DFT results

Calculations on cubic Ir2AuTe4 (Fd-3m, cubic) with r²SCAN+SOC yield a density of states N(E) averaged over approximately EF ± 0.4 eV of 0.306 states/eV per atom.
Calculations on a Br substitutional on Se (BrSe) (site 4 of 4) in orthorhombic TaW3Se8 (Imm2, orthorhombic) (1 in 16) with rVV10 yield a density of states N(E) averaged over approximately EF ± 0.4 eV of 0.219 states/eV per atom.
With optB86b-vdW, we obtain for a neutral As-site vacancy (VAs) (site 3 of 4) in monoclinic Al3PAs2 (Pm, monoclinic) (48-atom cell) a net spin magnetisation per cell of 0.998 Bohr magnetons and a largest local spin magnetic moment μ_spin of 0.085 Bohr magnetons.
Calculations on the hexagonal Fe3As (10-10) surface (P6_3/mmc, hexagonal) (4.3 Å film) with HSE03 yield a total magnetic moment per atom of 2.10 μB per atom.
With BEEF-vdW, we obtain for an In substitutional on Cd (InCd) (site 5 of 6) in rhombohedral MgCd6Se3Te4 (R3m, rhombohedral) (1 in 18) (remark: doubtful: the moment doesn't fit the electron count, so bands are partly filled on this k-mesh) a net spin magnetisation per cell of 0.556 Bohr magnetons and a largest local spin magnetic moment μ_spin of 0.118 Bohr magnetons.
Calculations on a Si substitutional on Ga (SiGa) (next to 1 In and 3 Se) in trigonal In4Ga2TeSe5 (P3m1, trigonal) (1 in 6) with r²SCAN+D3(BJ) yield an a-axis length of 4.002 Å, a c-axis lattice parameter of 25.00 Å, an avg. dopant–NN distance (4 neighbors) of 2.416 Å and a relative change in mean atomic volume of 0.309 %.
With DFT-r2SCAN, we obtain for a neutral Cu-site vacancy (VCu) (site 2 of 4) in tetragonal PtPd2Cu9 (P4/mmm, tetragonal) (48-atom cell, from the pure elements) an E_f of 1.27 eV.
With r²SCAN+D3(BJ), we obtain for a Br substitutional on Se (BrSe) (site 3 of 5) in monoclinic NbMo3S3Se5 (Cm, monoclinic) (1 in 10) a density of states N(E) averaged over approximately EF ± 0.4 eV of 0.321 states/eV per atom.
Calculations on Sc2Mo2BC2 (P1) with PET-OMAD-S (machine-learned potential) yield a G_VRH of 100.0 GPa, a Hill Young's modulus EH of 245.3 GPa, a highest zone-center phonon frequency of the computed cell of 670.4 cm-1, an enthalpy of mixing ΔH_mix from the C2/m end members Sc2Mo2C3 and Sc2Mo2B3 of 17.64 meV/atom, a Poisson's ratio (Voigt–Reuss–Hill average) of 0.226 and a vL (polycrystal) of 7.000 km s⁻¹.
Calculations on r-TiAl2 with DFT-r2SCAN yield a density of states N(E) averaged over approximately EF ± 0.4 eV of 0.416 states/eV per atom.
Calculations on a Zr substitutional on Ti (ZrTi) (site 1 of 2) in tetragonal TiAl3 (I4/mmm, tetragonal) (12.5% Zr) with mBEEF yield a density of states N(E) averaged over approximately EF ± 0.4 eV of 0.362 states/eV per atom.
Calculations on a neutral Ba-site vacancy (VBa) in trigonal ordered Ba0.5Ca0.5AuSb (P-3m1, trigonal) (24-atom cell, from the pure elements) with rMS-RPBEl (remark: doubtful: it includes the strain energy of another functional's geometry) yield an E_f of 3.45 eV.
Calculations on a Bi substitutional on Te (BiTe) (site 1 of 2) in monoclinic Cd7S2Se3Te2 (Cm, monoclinic) (1 in 6) with PET-MAD-S 1.6 (machine-learned potential) yield an energy of substitution of 1.89 eV.
Calculations on the (010) surface of TaIr5 (Cmmm) (5.8 Å film) with DFT-HSE06 yield an electron work function of 4.97 eV.
With MS1, we obtain for MgBeSe2 (I-42d) (remark: doubtful: it includes the strain energy of another functional's geometry) a formation energy per atom of -1.10 eV per atom.
Calculations on the rhombohedral La2IrAg (11-20) surface (R-3m, rhombohedral) (8.4 Å film) with DFT-r2SCAN yield an average distance from each atom to its closest neighbor of 2.857 Å, an extent of the slab's atomic coordinates along the surface normal of 6.800 Å and a minimum atomic pair distance r_min of 2.730 Å.